bilayer of a-Al2O3 on top of a-In3GaZn2O8, O atom (bonded to 3 Al at 1.77 to 2.09 Å; 0.4 Å into the amorphous Al2O3 from the interface) in a stack
functional: r2SCAN ΔSCF on HSE06 geometries
remark: atoms' shifts narrowly missed their lab check; one small model of the interface; includes this model's interface dipole
ΔEB(O 1s) referenced to the average line position inside the a-In3GaZn2O8 layer: 0.95 eV